Calculated properties

[DFT-PBEsol] dicalcium stannate [Pbam], under 12 GPa: lowest optical phonon frequency at Γ (imaginary shown as negative) = 110.4 cm^-1, average ε∞ = 4.003, polarization-averaged long-wavelength refractive index = 2.001
[DFT-PBEsol] Al3InS4Se2 [Cm]: effective mass of electrons = 0.30 m0